Simulation summary

When TiCl4 adsorbed on a full inhibitor layer of bis(dimethylamino)dimethylsilane (bound by SiMe2(NMe2)2 → SiC4H12N* + C2H6N*; 1.1 per nm²), less one molecule per cell, on clean (100)-oriented TiN surface (slab cell with a surface area of 1.78 nm²) is calculated with r2SCAN+rVV10 (remark: not checked against measurements; its electronic state is in doubt), the adsorption energy for molecular (undissociated) adsorption, negative if favorable is -4.51 eV.
We ran r2SCAN on HSE06 geometries on the Pt-N pair (Pt$_\text{Si}$–N$_\text{Si}$) in elemental silicon (Si) (charge 0, spin 1/2, about C1 symmetry, nucleus: Si with 4 Si at 2.35 to 2.37 Å, 5.96 Å from the atom with the most spin) (remark: this charge is never the stable one) and found that its site spin magnetisation (Voronoi-cell integration) is 0.027 electrons.
When Sc-site La (La$_\text{Sc}$) in C-type scandium sesquioxide (Wyckoff 8a site with 6 O neighbours, mean distance 2.12 Å, chemical potentials set to the elemental phases) is calculated with DFT-HSE06 (remark: a hybrid suits this metal reservoir poorly; not checked against measurements), the defect formation energy at mid-gap is 1.85 eV, the ground-state defect charge for E$_F$ − E$_V$ = E$_g$/2 is 0.00 e, the formation energy (charge +1, Fermi level at VBM) is 1.40 eV and the formation energy (charge 0, Fermi level at VBM) is 1.85 eV.
We ran HISS on O interstitial in an amorphous In-Zn mixed oxide (In:Zn = 1:3 by moles of metal) (at a site where it rests at charge 0 as a peroxide ion, with O bonded to Zn at 2.06 Å, Zn at 2.06 Å, In at 2.40 Å, and O bonded to Zn at 1.96 Å, Zn at 2.16 Å, Zn at 2.24 Å, Fermi level at the conduction band minimum, against ½O2) (remark: a learned potential made the glass; not checked against measurements, and a related check on crystals missed; one site in one model) and found that its formation energy at charge 0 is 0.61 eV.
When a free-standing (001) film of 6 cation layers cut from polar orthorhombic (Pca21) Hf0.5Zr0.5O2 (polar axis c, Hf and Zr in alternate planes, with 1 × (NH2⁻ added on the positive face and H⁺ added on the negative face) per 26 Å² cell) is calculated with one-shot HSE06 on r2SCAN+rVV10 orbitals and geometries (remark: this method missed its lab check; sensitive to the arrangement of H; the k-mesh can miss a band edge), the E$_{vac}$ − E$_{VBM}$(bulk) at the positive polar surface is 6.28 eV and the IP (bulk VBM, P⁻ surface) is 7.51 eV.
We ran LAK on r2SCAN geometries on an H atom (neighbours Ga at 1.65 Å (which has 4 O), In at 2.19 Å (4 O), In at 2.28 Å (5 O); nearest O at 2.46 and 2.53 Å) at an O vacancy holding two H (charge +2; as one H on metal and a hydroxyl; the missing O was bonded to 2 In, 1 Ga and 1 Zn; nearest metals Ga at 1.7 Å, Zn at 2.2 Å, In at 2.3 Å, In at 2.3 Å and In at 3.7 Å) in InGaZnO$_4$ quenched into the amorphous state at 270 K ps⁻¹ (remark: such values missed their lab check, which had only other elements; a learned potential made the glass) and found that its ²H NMR quadrupolar coupling parameter C_Q is 0.054 MHz and its η$_Q$ is 0.25.
When wurtzite AlN with Sc on 50% of the cation sites, with the dopants filling adjacent basal planes in turn (stress-free, Al24Sc24N48 cell, single domain) is calculated with DFT-r2SCAN, the piezoelectric modulus e$_{33}$ is 1.66 C/m², the piezoelectric modulus e$_{31}$ is -0.51 C/m², the piezoelectric modulus e$_{15}$ is -0.31 C/m² and the e$_{31}$,eff of a substrate-clamped thin film is -1.45 C/m².
When Ga-site Mn (Mn$_\text{Ga}$) in β-gallium sesquioxide (charge +1, spin 3/2, on the Ga site with 6 O at a mean 2.00 Å, about Cs symmetry, nucleus: Ga with 4 O at 1.82 to 1.87 Å, 3.35 Å from the atom with the most spin, mean of 2 alike) is calculated with DFT-HSE06 (remark: the isotropic part lacks core polarization), the principal value of A(⁶⁹Ga) closest to zero is 8.04 MHz, the ⁶⁹Ga principal hyperfine coupling constant (second largest in magnitude) is 8.34 MHz and the ⁶⁹Ga A-tensor eigenvalue of largest magnitude is 10.8 MHz.
When the etch step *MoO2F + *F → MoO2F2(g) (the Mo is an adatom, and takes F from the terrace) on Mo(110) + 0.9 F nm⁻² (terrace) (A = 1.12 nm² per surface cell) is calculated with r2SCAN+rVV10 (remark: not checked against measurements), the energy barrier is 0.75 eV, the reverse barrier height referenced to the adsorbed products is 0.17 eV and the E$_a$,overall (largest rise from any state to a later one, incl. desorption) is 4.90 eV.
When an O atom (bonded to 4 In; to 3 In without the defect; 2.83 Å from the defect) at an O vacancy holding two H (charge 0; as two H on metals; the missing O was bonded to 4 In; nearest metals In at 2.0 Å, In at 2.1 Å, In at 2.9 Å, In at 3.2 Å and In at 3.6 Å) in glassy In$_2$O$_3$ is calculated with HSE06 on r2SCAN geometries (remark: such values missed their lab check; a learned potential made the glass; the structure isn't a minimum in HSE06), the ¹⁷O quadrupole coupling constant (C_Q) is 3.71 MHz.
We ran rev-vdW-DF2//r2SCAN+rVV10 on the reaction Cu* + NbF5(g) → [1 Nb in Cu's place, with 4 F adsorbed]* + CuF(g) at a top Cu atom (originally bonded to 1 O) on bare Cu2O(111) (1.24 nm² cell) (remark: not checked against measurements; another spin state is close in energy; its electronic state is in doubt; the new atom lies far from the old one's site) and found that its ΔE$_{conv}$ is 1.35 eV.
When Rh(OH)(g) dissociating to Rh(g) and OH(g) is calculated with B2GP-PLYP-D3(BJ)//ωB97X-D3(BJ) (remark: not checked against measurements; a ground state's spin is unsure; an atom's spin-orbit lowering may be too small), the bond strength (BDE, 0 K) is 2.95 eV.
When CuAu$_3$ in Pm$\bar{3}$m, No. 221 is calculated with r2SCAN+SOC (remark: not checked against measurements), the squared Drude plasma energy is 47.6 eV².
When the Si-terminated fluorite NiSi2(111) / 7 atomic planes of N-terminated rock-salt TiN(111) / Si-terminated fluorite NiSi2(111) junction (written from the bottom layer up, lattice-matched with 7:12:7 surface cells, strains up to 1.9%, close-packed rows misoriented by 11° at the lower interface and 11° at the upper, upper lead in the same crystal orientation as the lower) is calculated with PBEsol + Landauer transport (remark: the same calculation in r2SCAN missed its lab check on sharp joins of pure metals; an idealized interface), the RA product is 3.23 fΩ m², the 1 − T̄ (T̄ = mean electron transmission probability) is 65.9 % and the Landauer conductance divided by cross-sectional area is 0.2039 ×10¹⁵ S/m².
We ran DFT-HSE06 on a vacancy of O next to interstitial H in alpha-quartz SiO2 in P3221 (in its lowest form at each charge) (remark: not checked against measurements) and found that its relaxation volume for q = +1, E$_F$ at the VBM is -9.4 Å³, its relaxation volume in charge state +1 with the Fermi level at the conduction band minimum is 7.5 Å³, its ∂E^f/∂ε$_{biax}$, (001) plane, tensile ε > 0, q = +1, E$_F$ = VBM is 29 meV/%, its lowest slope of formation energy vs. tensile strain among defect orientations, uniaxial stress along [100], charge +1, Fermi level at the valence band maximum is -13 meV/% and its maximum strain derivative of the defect formation energy over orientations, uniaxial tension along [100], charge state +1, Fermi level at the VBM is 48 meV/%.
When an In atom (bonded to 6 O; to 5 O without the defect; 3.04 Å from the defect) at an O vacancy holding two H (charge +2; as one H on metal and a hydroxyl; the missing O was bonded to 1 In and 2 Ga; nearest metals In at 1.8 Å, Ga at 1.8 Å, Ga at 2.7 Å, Ga at 2.9 Å and Ga at 3.5 Å) in non-crystalline In-Ga oxide of metal composition In:Ga = 3:1 is calculated with DFT-r2SCAN (remark: not checked against measurements; a learned potential made the glass; without the cell's charged background, about 0.2 eV higher per unit of positive charge; with the core hole its sign may differ), the initial-state indium 1s core-electron binding energy minus its mean value in the film without defects is -0.21 eV and the defect-induced initial-state shift in the In 1s binding energy of the same atom is -0.15 eV.
When the reaction CuO(cod)* → Cu(cod)* + O* on Cu(111) (cod: 1,5-cyclooctadiene) is calculated with harmonic transition-state theory on r2SCAN+rVV10//rev-vdW-DF2 (remark: the same calculation in rev-vdW-DF2 missed its lab check on barriers; the saddle has no imaginary mode on a rigid slab), the log10 k$_{fwd}$ (s⁻¹) at 200 °C is 11.3, the log10 k$_{fwd}$ (s⁻¹) at 300 °C is 11.4, the log10 k$_{fwd}$ (s⁻¹) at 400 °C is 11.5 and the log10 of the backward rate constant in site⁻¹ s⁻¹ at 300 °C and unit coverages is 12.9.
We ran transition-state theory on r2SCAN+rVV10 (no better than guessing on published processes) on the initial uptake of bis(cyclopentadienyl)dihydridomolybdenum after the inhibitor bis(dimethylamino)dimethylsilane (100 Pa; a full layer wherever it stays) on bare TiN(100) versus amorphous Al2O3 with 7.2 OH per nm² (precursor at 10 Pa) (remark: this method missed its lab check on sticking probabilities; first steps on ideal surfaces, not a film's selectivity; one patch of a glass that a learned potential made; the slab has a lower form; this approach missed its lab check on selectivity; uptake on TiN(100) may be too low) and found that its log10(rate on TiN(100) / rate on Al$_2$O$_3$) at 150 °C is 6.8.
We ran r2SCAN+rVV10 on one H2 molecule on free-standing pristine monolayer 1T-PtSe2 (physisorbed configuration) and found that its net magnetic moment is 0.00 μ_B.
When wurtzite GaN with Hf on 12.5% of the cation sites and compensating vacancies on 4.17% of the cation sites (stress-free, one quasi-random Ga40Hf6N48 cell) is calculated with DFT-PBEsol (remark: the same calculation in r2SCAN+rVV10 missed its lab check), the electronic dielectric constant in the basal plane is 6.07 and the extraordinary component of the high-frequency dielectric tensor, E ∥ c is 6.28.
When the reaction Mo(CH3C(CH2)(CH3)N)* → Mo* + CH3C(CH2)(CH3)N* on Mo/Si-terminated tetragonal MoSi2(110) is calculated with harmonic transition-state theory on rev-vdW-DF2 (remark: this method missed its lab check on barriers; the saddle has no imaginary mode on a rigid slab), the log10 k$_{fwd}$ (s⁻¹) at 200 °C is 1.8, the log10 k$_{fwd}$ (s⁻¹) at 300 °C is 3.8, the log10 k$_{fwd}$ (s⁻¹) at 400 °C is 5.1 and the log10 of the backward rate constant in site⁻¹ s⁻¹ at 300 °C and unit coverages is 4.5.
When a surface Zr atom (bonded to 6 O, and to O of the adsorbate; 1.2 Å below the adsorbate-free surface's top heavy atom) beside reacted H2O (split into OH (on Zr) and H (on O)) on ZrO$_2$($\bar{1}$11) (monoclinic, clean surface) (coverage 0.75 × 10¹⁴ cm⁻²) is calculated with r2SCAN on r2SCAN+rVV10 geometries (remark: other products may be lower), the net Bader charge of the zirconium atom in the ground state is 2.66 e and the atoms-in-molecules (AIM) charge on Zr with the core vacancy present and its charge counted is 2.71 e.
When the reaction N-H* + Ru(acac)2(CO)2 → N-Ru(acac)(CO)2* + Hacac (Ru(acac)2(CO)2 = bis(acetylacetonato)dicarbonylruthenium) on AlN(0001) with three NH$_2$ and one NH$_3$ per four surface Al atoms (lateral cell area 1.00 nm², under 10 Pa of gas) is calculated with transition-state theory on HSE06-D3(BJ)//r2SCAN+rVV10 (remark: r2SCAN+rVV10 missed its lab check on sticking probabilities; a higher saddle may lie on the way; no saddle was found; the polar slab has an unscreened field), the log10 of the reactive uptake coefficient at 250 °C is -11.9.
When a parallel bilayer of HfSe2 on GaSe midway between AbbA BcA and AbbA CaB stacking (stacking sequence read from the bottom up, capital letters denote anions, lattice-matched by strain) is calculated with r2SCAN+rVV10 (remark: not checked against measurements), the relative energy (AbbA BcA stacking taken as zero) is 19.28 meV per unit cell, the interlayer distance between facing atomic planes is 3.344 angstrom and the potential step (top vacuum minus bottom vacuum) is -32.4 mV.